optB88-vdW predicts that orthorhombic Co2 Ge2 Ni1 Pt1 Si2 in Pmm2, no. 25 (m/n superlattice, m = 1, n = 1) (remark: doubtful) has a D(E) averaged from about 0.4 eV below to about 0.4 eV above EF of 0.484 states/eV per atom and a near-EF spin polarization of -20.21 %.
DFT-PBEsol gives HfZrCN in P-6m2 (2 + 2 superlattice) a D(E) averaged from about 0.4 eV below to about 0.4 eV above EF of 0.245 states/eV per atom.
optB88-vdW predicts that tetragonal Ge1 Ru4 Sn1 Zn2 in P4/mmm, no. 123 (m/n superlattice, m = 3, n = 3) has a D(E) averaged from about 0.4 eV below to about 0.4 eV above EF of 1.001 states/eV per atom.
DFT-PBEsol gives MoRe3 in P-6m2 a D(E) averaged from about 0.4 eV below to about 0.4 eV above EF of 1.004 states/eV per atom.
DFT (LDA) gives orthorhombic B2 Co1 Fe1 in Pmn21, no. 31 a D(E) averaged from about 0.4 eV below to about 0.4 eV above EF of 0.713 states/eV per atom, a near-EF spin polarization of -49.16 % and a largest local magnetic moment (spin contribution) of 1.104 Bohr magnetons.
DFT-PBE predicts that tetragonal Co1 Rh1 in P4/nmm, no. 129 (m/n superlattice, m = 4, n = 4) has a D(E) averaged from about 0.4 eV below to about 0.4 eV above EF of 1.393 states/eV per atom, a near-EF spin polarization of -27.86 % and a largest local magnetic moment (spin contribution) of 1.756 Bohr magnetons.
optB88-vdW predicts that orthorhombic Ga1 La1 Pd2 Sb1 in Pma2, no. 28 (m/n superlattice, m = 2, n = 2) has a D(E) averaged from about 0.4 eV below to about 0.4 eV above EF of 0.528 states/eV per atom.
DFT-PBEsol gives rhombohedral Fe1 Mn1 Ni1 Pt1 in R3m, no. 160 (remark: not the ground state; doubtful: the average over energy may be far from the value at the Fermi level itself, and can even change the other way) a D(E) averaged from about 0.4 eV below to about 0.4 eV above EF of 1.117 states/eV per atom.
DFT-r2SCAN predicts that PdCd2Zn in Pmm2 has a D(E) averaged from about 0.4 eV below to about 0.4 eV above EF of 0.305 states/eV per atom.
DFT (LDA) predicts that gold (remark: doubtful) has a D(E) averaged from about 0.4 eV below to about 0.4 eV above EF of 0.285 states/eV per atom.
DFT-r2SCAN predicts that hexagonal ordered Ta0.5Nb0.5C in P-6m2, no. 187 has a D(E) averaged from about 0.4 eV below to about 0.4 eV above EF of 0.720 states/eV per atom.
WC predicts that orthorhombic ordered MnAs0.5P0.5 in Pmc21, no. 26 (m/n superlattice, m = 1, n = 1) has a D(E) averaged from about 0.4 eV below to about 0.4 eV above EF of 0.588 states/eV per atom, a near-EF spin polarization of -44.23 % and a largest local magnetic moment (spin contribution) of 1.587 Bohr magnetons.
WC gives tetragonal Al2 Mn1 Ni3 Zn2 in P4mm, no. 99 (m/n superlattice, m = 2, n = 2) a D(E) averaged from about 0.4 eV below to about 0.4 eV above EF of 0.504 states/eV per atom, a near-EF spin polarization of -15.23 % and a largest local magnetic moment (spin contribution) of 2.461 Bohr magnetons.
r2SCAN+D3(BJ) predicts that trigonal Nb1 S2 Ta1 Te2 in P3m1, no. 156 (remark: doubtful: the average over energy may be far from the value at the Fermi level itself, and can even change the other way) has a D(E) averaged from about 0.4 eV below to about 0.4 eV above EF of 0.704 states/eV per atom.
DFT-PBEsol gives hexagonal ordered Zr0.5Ti0.5 in P-6m2, no. 187 (m/n superlattice, m = 3, n = 3) a D(E) averaged from about 0.4 eV below to about 0.4 eV above EF of 1.205 states/eV per atom.
DFT-PBEsol predicts that Hf3Zr3O2 in P312 (2 + 2 superlattice) (remark: doubtful: the k-mesh, or the interpolation on it, may be too coarse) has a D(E) averaged from about 0.4 eV below to about 0.4 eV above EF of 0.627 states/eV per atom.